First-principles data

Task: estimate the HSE06-D3(BJ)//r²SCAN+rVV10 result for the reaction O-[C3H9Si]* + HfCp(OMe)3 → O-Hf(C5H5)(OMe)2* + [C3H9Si]OMe (HfCp(OMe)3 = (cyclopentadienyl)trimethoxohafnium) at a full inhibitor layer of (dimethylamino)trimethylsilane (bound by SiMe3(NMe2) + H* → SiC3H9* + C2H7N; 2.5 per nm²) on amorphous HfO$_{2}$ with 6.7 OH/nm² (surface cell area 1.19 nm²) (remark: not checked against measurements; from a constrained structure, not a true saddle; one patch of a glass that a learned potential made).
Answer: ΔE‡ relative to the separated reactants 0.40 eV and ΔE‡ (from the adsorbed state) 1.39 eV

Q: What does rev-vdW-DF2//r²SCAN+rVV10 give for the reaction HfCp(NMe2)3 → Hf(C5H5)(NMe2)2* + NMe2* (HfCp(NMe2)3 = (cyclopentadienyl)tris(dimethylamido)hafnium) at a full inhibitor layer of butanethiol (bound by BuSH → C4H9S* + ½ H2; 6.1 per nm²) on bare (110) face of tungsten (surface cell area 1.48 nm²) (remark: not checked against measurements; from a constrained structure, not a true saddle)?
A: The ΔE‡ relative to the separated reactants is 9.29 eV, the ΔE‡ (from the adsorbed state) is 9.76 eV and the shift of the transition-state energy by the inhibitor, inhibited less uninhibited surface, each at its best site is 11.67 eV.

Q: What does rev-vdW-DF2//r²SCAN+rVV10 give for the reaction [C4H9S]* + HfCl4 → Cl* + [C4H9S]HfCl3 at a full inhibitor layer of butanethiol (bound by BuSH → C4H9S* + ½ H2; 5.7 per nm²) on (2×2) oxygen-covered Ru(0001) surface (¼ ML in threefold hcp sites) (surface cell area 1.76 nm²) (remark: not checked against measurements; from a constrained structure, not a true saddle; the top may be a constrained point on the way into the layer)?
A: The ΔE‡ relative to the separated reactants is 2.35 eV.

Q: What does optB88-vdW//r²SCAN+rVV10 give for the reaction [C8H17O3P]H* + Hf(NMe2)4 → [C8H17O3P]Hf(NMe2)3* + HNMe2 (Hf(NMe2)4 = tetrakis(dimethylamido)hafnium) at a full inhibitor layer of octylphosphonic acid (bound by OctPO3H2 → PC8H18O3* + ½ H2; 5.4 per nm²), less one molecule per cell, on bare (111) face of copper (surface cell area 1.48 nm²) (remark: not checked against measurements; from a constrained structure, not a true saddle; the reference layer relaxed to a lower form)?
A: The ΔE‡ relative to the separated reactants is 3.76 eV and the ΔE‡ (from the adsorbed state) is 4.47 eV.

Task: estimate the r²SCAN+rVV10 result for the reaction Ru(EtCp)2 → C14H17Ru* + H* (by C-H scission, on the surface's metal atoms; Ru(EtCp)2 = bis(ethylcyclopentadienyl)ruthenium) at a full inhibitor layer of CF3C2H4SH (bound by CF3C2H4SH → C3H4SF3* + ½ H2; 5.6 per nm²) on bare TiN(100) (1.78 nm² cell) (remark: not checked against measurements; from a constrained structure, not a true saddle).
Answer: ΔE‡ relative to the separated reactants 5.86 eV, ΔE‡ (from the adsorbed state) 6.56 eV and shift of the transition-state energy by the inhibitor, inhibited less uninhibited surface, each at its best site 5.54 eV

Task: estimate the HSE06-D3(BJ)//r²SCAN+rVV10 result for the reaction O-H* + Mo(MeCp)(CO)2(NO) → O-Mo(CO)2(NO)* + MeCpH (Mo(MeCp)(CO)2(NO) = dicarbonyl(methylcyclopentadienyl)(nitrosyl)molybdenum) at a full inhibitor layer of (dimethylamino)trimethylsilane (bound by SiMe3(NMe2) + H* → SiC3H9* + C2H7N; 2.8 per nm²), less one molecule per cell, on amorphous SiO2 with 4.1 OH per nm² (1.45 nm² cell) (remark: not checked against measurements; from a constrained structure, not a true saddle; one patch of a glass that a learned potential made; the slab has a lower form).
Answer: ΔE‡ relative to the separated reactants 0.56 eV, ΔE‡ (from the adsorbed state) 1.36 eV and shift of the transition-state energy by the inhibitor, inhibited less uninhibited surface, each at its best site 0.02 eV